Simulation summary

When an O atom (bonded to 3 Zr at 2.09 to 2.11 Å; 2.8 Å from the defect's centre; 4.7 Å into the monoclinic ZrO2(010) from the electrode's outer plane) at interstitial O (4.3 Å into the monoclinic ZrO2(010) from the electrode's outer plane) in a stack of TiN(001)/m-ZrO₂(010)/TiN(001) stack with 5.5 extra O atoms per nm² is calculated with r2SCAN ΔSCF (remark: atoms' shifts narrowly missed their lab check; one small model of the interface; includes a wider rearrangement of the stack; the shift's zero is unsure by a few tenths of an eV), the core-level O 1s binding-energy shift (relative to the mean line 3 to 5.5 Å from the metal in the monoclinic ZrO2(010) without the defect) is -0.27 eV. We ran r2SCAN ΔSCF on an O atom (of a hydroxyl; neighbours Ga at 1.87 Å (which has 5 O), Ga at 1.98 Å (5 O); H at 0.964 Å; 0.96 Å from the defect) at interstitial H (charge +1; as a hydroxyl; nearest metals Ga at 2.5 Å, Ga at 2.5 Å, Ga at 2.8 Å, Ga at 2.8 Å and In at 3.0 Å) in amorphous In-Ga-Zn-O (In:Ga:Zn = 1:4:1) (remark: a learned potential made the glass; without the cell's charged background, about 0.2 eV higher per unit of positive charge) and found that its core-level O 1s binding-energy shift (relative to its element's mean in the defect-free film) is 1.43 eV. When an O atom (neighbours Ga at 1.90 Å (which has 4 O), Ga at 1.94 Å (4 O), Zn at 2.00 Å (4 O); 1.95 Å from the defect) at an O vacancy (charge +2; the missing O was bonded to 2 Ga and 1 Zn; nearest metals Zn at 1.8 Å, Ga at 2.1 Å, Ga at 2.6 Å, Zn at 3.0 Å and Ga at 3.3 Å) in gallium zinc oxide (amorphous, 2 Ga per 1 Zn) is calculated with HSE06 ΔSCF on r2SCAN geometries (remark: not checked against measurements; a learned potential made the glass; without the cell's charged background, about 0.2 eV higher per unit of positive charge), the core-level O 1s binding-energy shift (relative to its element's mean in the defect-free film) is 0.87 eV. When an O atom (of a hydroxyl; neighbours Ga at 1.83 Å (which has 4 O), Zn at 1.92 Å (4 O); H at 0.981 Å; 0.98 Å from the defect) at interstitial H (charge +1; as a hydroxyl; nearest metals Ga at 2.4 Å, Zn at 2.6 Å, Ga at 2.7 Å, Ga at 2.9 Å and Zn at 3.0 Å) in amorphous In-Ga-Zn-O (In:Ga:Zn = 1:3:2) is calculated with r2SCAN ΔSCF (remark: a learned potential made the glass; without the cell's charged background, about 0.2 eV higher per unit of positive charge), the core-level O 1s binding-energy shift (relative to its element's mean in the defect-free film) is 1.70 eV. When an O atom (of a hydroxyl; neighbours Zn at 2.00 Å (which has 4 O), Zn at 2.05 Å (4 O), Zn at 2.34 Å (5 O); H at 0.981 Å; 0.98 Å from the defect) at interstitial H (charge +1; as a hydroxyl; nearest metals Zn at 2.3 Å, Zn at 2.4 Å, Ga at 2.6 Å, Zn at 2.7 Å and Zn at 3.1 Å) in gallium zinc oxide (amorphous, 1 Ga per 2 Zn) is calculated with r2SCAN ΔSCF (remark: a learned potential made the glass; includes a lasting rearrangement of the glass; without the cell's charged background, about 0.2 eV higher per unit of positive charge), the core-level O 1s binding-energy shift (relative to its element's mean in the defect-free film) is 1.18 eV. We ran LAK ΔSCF on r2SCAN geometries on an O atom (neighbours Ga at 1.93 Å (which has 5 O), Ga at 1.94 Å (4 O), Ga at 1.97 Å (3 O), Zn at 2.25 Å (6 O); 2.79 Å from the defect) at an O vacancy holding one H (charge -1; as H on metal; the missing O was bonded to 3 Ga; nearest metals Ga at 1.6 Å, Ga at 1.7 Å, Ga at 2.1 Å, Ga at 3.2 Å and Ga at 3.6 Å) in gallium zinc oxide (amorphous, 5 Ga per 1 Zn) (remark: not checked against measurements; a learned potential made the glass; metals trap two of the electrons; without the cell's charged background, about 0.2 eV higher per unit of positive charge) and found that its core-level O 1s binding-energy shift (relative to its element's mean in the defect-free film) is 0.20 eV. We ran HSE06 ΔSCF on r2SCAN geometries on an O atom (of a hydroxyl; neighbours Zn at 2.03 Å (which has 4 O), In at 2.15 Å (6 O), In at 2.29 Å (6 O); H at 1.011 Å; 1.01 Å from the defect) at interstitial H (charge +1; as a hydroxyl; nearest metals In at 2.6 Å, Zn at 2.7 Å, In at 2.7 Å, Ga at 2.7 Å and In at 3.0 Å) in amorphous In-Ga-Zn-O (In:Ga:Zn = 2:1:2) (remark: a learned potential made the glass; without the cell's charged background, about 0.2 eV higher per unit of positive charge) and found that its core-level O 1s binding-energy shift (relative to its element's mean in the defect-free film) is 1.25 eV. We ran LAK ΔSCF on r2SCAN geometries on an O atom (of a hydroxyl; neighbours In at 2.17 Å (which has 6 O), In at 2.29 Å (5 O), In at 2.38 Å (6 O); H at 0.985 Å; 0.98 Å from the defect) at interstitial H (charge -1; as a hydroxyl; nearest metals In at 2.4 Å, Ga at 2.4 Å, In at 2.6 Å, In at 2.6 Å and In at 3.1 Å) in indium gallium oxide (amorphous, 2 In per 1 Ga) (remark: a learned potential made the glass; metals trap two of the electrons, and in HSE06 such forms are almost never as stable as charge +1; includes a lasting rearrangement of the glass; without the cell's charged background, about 0.2 eV higher per unit of positive charge) and found that its core-level O 1s binding-energy shift (relative to its element's mean in the defect-free film) is 1.58 eV. When an O atom (bonded to 1 Si at 1.60 Å and 1 Hf at 2.06 Å with an angle of 103°; 2.6 Å from the defect's centre; 0.9 Å into the amorphous SiO2 from the interface) at interstitial H (charge -1; 1.1 Å into the orthorhombic HfO2 from the interface) in a stack of orthorhombic HfO2(100) on amorphous SiO2 is calculated with HSE06 ΔSCF (remark: atoms' shifts narrowly missed their lab check; one small model of the interface; includes this model's interface dipole), the core-level O 1s binding-energy shift (relative to the mean line inside the orthorhombic HfO2 without the defect) is -0.73 eV. When an O atom (bonded to 3 Hf at 2.04 to 2.14 Å; 2.1 Å from the defect's centre; 4.3 Å into the amorphous Hf0.5Zr0.5O2 from the interface) at interstitial H (charge +2; spin moment 1 μB; 5.0 Å into the amorphous Hf0.5Zr0.5O2 from the interface) in a stack of all-amorphous Hf₀.₅Zr₀.₅O₂-on-SiO₂ stack is calculated with HSE06 ΔSCF (remark: atoms' shifts narrowly missed their lab check; one small model of the interface; the mean of any spin-split line), the core-level O 1s binding-energy shift (relative to the same atom without the defect) is 0.53 eV. When an O atom (neighbours Ga at 1.90 Å (which has 4 O), Ga at 1.97 Å (3 O), In at 2.12 Å (6 O); 2.34 Å from the defect) at an O vacancy with one H 2.9 Å away (charge -1; as H on metal; the missing O was bonded to 4 Ga; the metals nearest to the vacant site are Ga at 1.4 Å, Ga at 1.5 Å, Ga at 2.4 Å, Ga at 3.5 Å and Ga at 3.8 Å) in amorphous In-Ga oxide (In:Ga = 1:5) is calculated with LAK ΔSCF on r2SCAN geometries (remark: not checked against measurements; a learned potential made the glass; metals trap two of the electrons, and in HSE06 such forms are almost never as stable as charge +1; without the cell's charged background, about 0.2 eV higher per unit of positive charge), the core-level O 1s binding-energy shift (relative to its element's mean in the defect-free film) is -0.96 eV. We ran HSE06 ΔSCF on r2SCAN geometries on an O atom (of a hydroxyl; neighbours Ga at 1.98 Å (which has 5 O), Zn at 2.08 Å (5 O), Zn at 2.25 Å (5 O); H at 0.983 Å; 0.98 Å from the defect) at interstitial H (charge +1; as a hydroxyl; nearest metals Zn at 2.5 Å, Ga at 2.5 Å, Zn at 2.5 Å, Zn at 2.6 Å and Ga at 2.8 Å) in gallium zinc oxide (amorphous, 1 Ga per 1 Zn) (remark: a learned potential made the glass; includes a lasting rearrangement of the glass; without the cell's charged background, about 0.2 eV higher per unit of positive charge) and found that its core-level O 1s binding-energy shift (relative to its element's mean in the defect-free film) is 1.44 eV. When an O atom (bonded to H and O, and to Ga of the surface) of intact adsorbed H2O2 on clean GaAs(110) (surface coverage 0.74 nm⁻²) is calculated with HSE06 ΔSCF on r2SCAN+rVV10 geometries (remark: not checked against measurements; at best metastable, as a reacted form is lower; less sure, as electrons probably drifted into a level that the hole pulls down), the core-level O 1s binding-energy shift (relative to O bonded to H and O in gaseous H2O2) is -1.83 eV. We ran r2SCAN ΔSCF on r2SCAN+rVV10 geometries on an O atom (bonded to C, and to La of the surface; one of 3 alike) of intact adsorbed Mo(CO)6 on bare (0001)-oriented slab of hexagonal La₂O₃ (surface coverage 0.83 nm⁻²) (remark: not checked against measurements; a bond of the surface opens; a little less sure, as it converged slowly) and found that its core-level O 1s binding-energy shift (relative to O bonded to C in gaseous hexacarbonylmolybdenum) is -2.18 eV and its final-state (screening) part of the O 1s shift (relative to O bonded to C in gaseous hexacarbonylmolybdenum) is -1.15 eV. We ran PBEsol ΔSCF on r2SCAN geometries on the F-P pair (F_O–P_Si) in ZrSiO₄ in I4₁/amd (charge 0, atom: O with 1 P at 1.57 Å and 2 Zr at 2.24 to 2.27 Å, 1.6 Å from the defect) (remark: such values missed their lab check) and found that its core-level O 1s binding-energy shift (relative to the perfect crystal) is 0.57 eV. We ran r2SCAN ΔSCF on an O atom (neighbours Ga at 1.86 Å (which has 4 O), Zn at 1.97 Å (5 O), Zn at 2.03 Å (4 O), Zn at 2.07 Å (4 O)) in amorphous In-Ga-Zn-O (In:Ga:Zn = 1:3:6) (pristine structure from quench run 6) (remark: not checked against measurements; a learned potential made the glass) and found that its core-level O 1s binding-energy shift (relative to its element's mean in the defect-free film) is 0.01 eV.